{"formula": "In-Ga-O in the amorphous phase (In:Ga at. ratio 1:2)", "case": "O atom (bonded to 3 Ga; 2.71 Å from the defect) at an O vacancy (charge 0; the missing O was bonded to 2 In and 2 Ga; nearest metals In at 1.8 Å, Ga at 2.1 Å, Ga at 2.1 Å, In at 2.6 Å and Ga at 3.3 Å)", "xc": "LAK on r2SCAN geometries", "remark": "such values missed their lab check; a learned potential made the glass", "¹⁷O quadrupole coupling C_Q (eQV_zz/h) [MHz]": 6.15}
{"formula": "BiSbTe₃", "sg": "P2/m", "case": "Bi-site In, ordered alloy", "xc": "DD-RSH-CAM", "In–Te nearest-neighbour bond length for charge 0 [Å]": 2.95, "magnitude of the In displacement from its lattice site for defect charge 0 [Å]": 0.05}
{"formula": "surface reaction SiH₃N(CH₃)₂(a) → N(CH₃)₂(a) + SiH₃(a) on Si-terminated NbSi₂(101̄2) with F preadsorbed at 16.3 atoms nm⁻²", "case": "surface cell area 1.53 nm²", "xc": "harmonic transition-state theory on rev-vdW-DF2", "remark": "this method missed its lab check on clean surfaces' barriers; the layer has a lower arrangement that the search missed; a structure isn't fully relaxed; the surface itself rearranges; the layer rearranges into a higher form than its reference, and a lower one may exist; may include a further rebuilding of the surface; the barrier may be too low, as DFT didn't follow the whole path; may be too fast, as any rise to the separated fragments isn't counted", "log10 of the reactive sticking coefficient at 300 °C, neglecting site blocking by the layer": -20.0}
{"formula": "decomposition of surface-bound N₂O to surface-bound NO and N on Ru(0001) with 2.9 coadsorbed PF₃ per nm²", "case": "surface cell area 1.02 nm²", "xc": "RPBE//rev-vdW-DF2", "remark": "the top lies below the separated reactants or products", "activation barrier relative to the adsorbed reactant [eV]": -0.02, "activation energy of the reverse reaction from the separately adsorbed products [eV]": 2.25, "ETS − E(gas-phase reactant) [eV]": 0.08, "ΔEa,app (covered − clean), with gas-phase reference states [eV]": 0.23}
{"formula": "upward diffusion of subsurface boron at the Co/Si-terminated (100) facet of CoSi", "case": "1.3 B/nm², most stable site at 2.15–4.3 Å depth → most stable site at depth ≤ 2.15 Å", "xc": "rev-vdW-DF2", "remark": "not checked against measurements; metastable, as a structure with a displaced host atom lies lower; the saddle leads to a state with a displaced host atom; not the effective barrier, as the route passes a lower minimum that would trap the atom", "energy of the saddle point relative to the starting site, without zero-point energy [eV]": 0.09}
{"formula": "Ge(100)-(2×1), with one H on each dimer atom", "case": "etch step (*Ge)2Ge(OH)2 + H2O(g) + NH3(g) → (*Ge)Ge(OH)3 + *GeH + NH3(g) (H2O breaking the Ge-Ge back bond, with NH3 as the proton's relay; once the site has reacted with 1 H2O), 1.28 nm² cell", "xc": "r2SCAN+rVV10", "remark": "the saddle covers only a later part of the step", "Δμz per cell (TS − initial surface, z pointing out of the surface) [e Å]": 0.19, "Hirshfeld charge at the saddle point on the O atom taking part in the reaction [e]": -0.29, "Hirshfeld charge at the saddle point on the N atom taking part in the reaction [e]": -0.17}
{"formula": "Si₃Ge (space group P-4m2) in which B replaces 1.04% of the Si atoms (3.8×10²⁰ cm⁻³)", "case": "ordered alloy, periodic charge-neutral dopants, site bordering 4 Si, lattice of the undoped alloy from r2SCAN, site point group -42m, no spin-orbit coupling", "xc": "HSE06 on r2SCAN geometries", "remark": "this method missed its lab check; another form is close in energy, and other methods may prefer it", "calculated ΔEg (undoped host, same hole density, jellium background) [eV]": -0.011, "hole optical mass in the jellium-doped pure host at equal carrier density [m_e]": 0.328, "bare plasma frequency ωp of the pristine host at equal hole density in a uniform neutralising background [eV]": 1.26}
{"formula": "F-terminated Si(110) (one F per surface Si atom)", "case": "etch step Cl2(g) → Cl (on a further Si and its neighbour Si) + Cl (on the site's own Si), with the surface's Si-Si parted (the first reaction of Cl2 near the Si-Si chain bond of (*Si)(*SiF)2SiF), 1.25 nm² surface cell", "xc": "transition-state theory on rev-vdW-DF2//r2SCAN+rVV10", "remark": "r2SCAN+rVV10 missed its lab check on barriers; a higher saddle may lie on the way; another bond may react more easily", "log10 of the reaction rate per free site in s⁻¹ from the gas phase at 1 Torr and 25 °C": -6.7, "log10 of the reaction rate per free site in s⁻¹ from the gas phase at 1 Torr and 250 °C": -3.0, "log10 of the reaction rate per free site in s⁻¹ from the gas phase at 1 Torr and 600 °C": -0.8, "log₁₀[k(25 °C)/s⁻¹] for reaction from the adsorbed complex": -0.4, "log₁₀[k(250 °C)/s⁻¹] for reaction from the adsorbed complex": 4.7}
{"formula": "single bismuth atom on the (100) face of tungsten", "xc": "RPBE", "remark": "the same calculation in r2SCAN+rVV10 missed its lab check on barriers", "adatom migration barrier for hopping in the most favorable direction [eV]": 0.782, "adatom migration barrier for hopping in the second most favourable direction [eV]": 0.994}
{"formula": "Ga-Zn-O in the amorphous phase (Ga:Zn at. ratio 5:1)", "case": "Ga atom (bonded to 4 O; 2.62 Å from the defect) (the lower in coupling of 2 such) at interstitial H (charge -1; as H on metal; nearest metals Zn at 1.7 Å, Ga at 1.7 Å, Ga at 2.6 Å, Ga at 2.6 Å and Ga at 3.3 Å)", "xc": "LAK on r2SCAN geometries", "remark": "such values missed their lab check; a learned potential made the glass; usually not the lowest form at this charge", "⁷¹Ga quadrupolar coupling constant C_Q [MHz]": -19.6}
{"formula": "θ-aluminum(III) oxide", "sg": "C2/m", "case": "O vacancy complexed with Al-site Ga, charge -1, spin 1/2, on the Al site with 4 O at a mean 1.77 Å and the O site with 3 Al at a mean 1.79 Å, about C1 symmetry, nucleus: Al with 3 O at 1.81 to 1.88 Å and 1 Ga at 2.42 Å, 2.99 Å from the atom with the most spin", "xc": "hybrid DFT (HSE06)", "²⁷Al nuclear quadrupole coupling constant (NQCC) [MHz]": -8.36, "quadrupole asymmetry parameter": 0.42, "spin-up minus spin-down electron count in the atom's Voronoi cell [electrons]": 0.200, "local s-channel spin population (PAW-sphere projection) [electrons]": 0.001, "PAW-sphere p spin population of the atom [electrons]": 0.042, "d-projected spin magnetization within the atom's PAW sphere [electrons]": 0.022}
{"formula": "Si solute at the Σ9(114)[11̄0] STGB in fcc Cu", "case": "1.08 nm² per solute atom", "xc": "RPBE", "remark": "the same calculation in r2SCAN missed its lab check", "lowest segregation energy, referenced to a substitutional site in bulk Cu (negative values favour segregation) [eV]": -0.09}
{"formula": "reaction Ti(N(CH3)2)3(Cp)* → Ti(N(CH3)2)2(Cp)* + N(CH3)2* on Si-terminated C54-TiSi2(111) precovered with 3.3 N(CH3)2 per nm²", "case": "surface cell area 1.82 nm²", "xc": "rev-vdW-DF2", "Ti-N bond length in the transition state (breaking bond) [Å]": 3.07, "imaginary frequency of the transition state (magnitude, rigid slab) [1/cm]": 57, "Bader charge on the adsorbate in the transition state (net) [e]": -0.51, "zero-point energy correction to the forward activation energy [eV]": 0.01}
{"formula": "α-quartz GeO2", "sg": "P3121", "case": "Al on Ge's site next to Y on Ge's site, in its lowest form at each charge", "xc": "hybrid DFT (HSE06)", "remark": "not checked against measurements", "(0/-1) level relative to the valence band maximum [eV]": 2.75, "pressure coefficient of the energy separation from the VBM up to the (0/-1) level [meV/GPa]": 83, "pressure coefficient of the (0/-1) transition level relative to the conduction band, as depth below the CBM [meV/GPa]": -27}
{"formula": "clean m-ZrO₂(1̄11)", "case": "surface Zr atom (bonded to 6 O, and to Cl of the adsorbate; 1.3 Å below the adsorbate-free surface's top heavy atom; one of 3 alike) beside intact adsorbed TiCl4, surface coverage 0.75 nm⁻²", "xc": "HSE06 ΔSCF on r2SCAN+rVV10 geometries", "remark": "its lab check passed, but had no case like this; less sure for a transition metal in a compound", "Zr 3d5/2 chemical shift referenced to the substrate's own Zr 3d5/2 line [eV]": 0.09}
{"formula": "HfSiO4", "sg": "I41/amd", "case": "Y on Hf's site next to a vacancy of O, charge 0, spin 1/2, about Cs symmetry", "xc": "r2SCAN on HSE06 geometries", "remark": "this charge is never the stable one", "net unpaired spin on all hafnium atoms combined [electrons]": 0.06, "net unpaired spin on all oxygen atoms combined [electrons]": 0.33, "net unpaired spin on all silicon atoms combined [electrons]": 0.55, "net unpaired spin on all yttrium atoms combined [electrons]": 0.06}